[HSE06 on r²SCAN geometries] glassy InGaZnO4, O atom (bonded to 1 In and 2 Ga; to 1 In, 2 Ga and 1 Zn without the defect; 2.49 Å from the defect) at an O vacancy holding one H (charge +1; as H on metal; the missing O was bonded to 2 In, 1 Ga and 1 Zn; nearest metals Ga at 1.7 Å, In at 2.4 Å, Zn at 2.6 Å, In at 2.8 Å and Zn at 3.2 Å) (remark: such values missed their lab check; a learned potential made the glass): oxygen-17 quadrupolar coupling C_Q = 5.39 MHz